gas-phase dissociative electron attachment e⁻ + SiMe3(acac) → SiMe3 + acac⁻, acac: acetylacetonato / PBE0-D3(BJ)//ωB97X-D3(BJ) (remark: not checked against measurements) / thermochemical threshold at 0 K 1.33 eV
amorphous SiO<sub>2</sub> film surface with an areal OH density of 4.1/nm², reaction [C5H13O2Si]* + Ru(chd)(CO)3 → [C5H13O2Si]Ru(chd)(CO)2* + CO (Ru(chd)(CO)3 = tricarbonyl(1,3-cyclohexadiene)ruthenium) at a full inhibitor layer of trimethoxy(propyl)silane (bound by Si(nPr)(OMe)3 + H* → SiC5H13O2* + CH4O; 2.8 per nm²), 1.45 nm² cell, gas at 10 Pa / transition-state theory on optB88-vdW//r2SCAN+rVV10 (remark: not checked against measurements; an unconfirmed saddle; one patch of a glass that a learned potential made; the slab has a lower form; with estimated vibrations) / log₁₀ of the net reaction rate per surface site (s⁻¹) at 150 °C, side reactions ignored -14.8 / log₁₀ of the net reaction rate per surface site (s⁻¹) at 250 °C, side reactions ignored -12.0 / log₁₀ of the net reaction rate per surface site (s⁻¹) at 350 °C, side reactions ignored -10.1
H<sub>2</sub> adsorbed on CH-precovered Ir(111) with 7.8 CH per nm², 1.03 nm² cell / rev-vdW-DF2 / intramolecular H–H bond length of the adsorbed species 0.76 Å
dissociation of adsorbed SiH<sub>2</sub>Br into adsorbed SiHBr and H on Mo(110) / harmonic transition-state theory on rev-vdW-DF2 (remark: this method missed its lab check on barriers) / log10 k<sub>f</sub>(200 °C) in s⁻¹ 12.7 / log10 k<sub>f</sub>(300 °C) in s⁻¹ 12.8 / log10 k<sub>f</sub>(400 °C) in s⁻¹ 12.9 / log10 of the reverse rate constant in s⁻¹ at 300 °C, per site at unit coverages 8.3
orthorhombic IrSi (Pnma, no. 62), 0.2 at.% excess Si / PBEsol + transition-state theory with r2SCAN vibrations (remark: the same calculation in r2SCAN missed its lab check on diffusion in compounds; the perfect crystal would probably distort at 0 K; a lower path may exist; the crystal distorts easily, so it may depend on the cell; may not be converged with the cell's size) / local Arrhenius slope at 300 °C, as an activation energy, of the net-transport (not tracer) diffusivity of Ir in the b direction 2.63 eV / log₁₀(D<sub>b</sub> / cm² s⁻¹) for net Ir transport at 100 °C (non-tracer) -41.9 / log₁₀(D<sub>b</sub> / cm² s⁻¹) for net Ir transport at 300 °C (non-tracer) -29.5 / log₁₀(D<sub>b</sub> / cm² s⁻¹) for net Ir transport at 400 °C (non-tracer) -26.1
amorphous InGaZnO4 (cooled at 270 K/ps), In atom (with a share of the trapped electrons; neighbours O at 2.04, 2.05, 2.23, 2.35 and 2.49 Å; nearest metal Ga at 3.00 Å; 2.1 Å from the defect) at an O vacancy (charge 0; the missing O was bonded to 2 In and 2 Zn; nearest metals Zn at 1.7 Å, In at 1.9 Å, In at 2.1 Å, Zn at 2.6 Å and Zn at 3.2 Å) / LAK ΔSCF on r2SCAN geometries (remark: not checked against measurements; a learned potential made the glass) / ΔBE(In 3d) relative to the In mean in the defect-free film 0.13 eV
(10-11)-oriented hexagonal VSi<sub>2</sub> surface (P6<sub>2</sub>22, no. 180), outer planes as cut: VSi/V/VSi/Si at depths of 0.0/0.6/1.1/1.7 Å / rev-vdW-DF2 (remark: not checked against measurements) / workfunction 4.28 eV [expt.: VSi2 (P6222): work function = 3.2 eV (298 K)]
W/TiN/W sandwich with bcc (110) metal and a 7-plane, Ti-terminated B1 TiN(111) interlayer, listed from the bottom up, matched at 10:9:10 surface cells, strained by up to 1.3%, close-packed rows parallel / r2SCAN + Landauer transport (remark: this method missed its lab check on sharp joins of pure metals; an idealized interface) / specific resistance 2.76 fΩ m² / electron reflection coefficient R (mean) 69.1 % / specific Landauer conductance (per unit area) 0.2509 ×10¹⁵ S/m²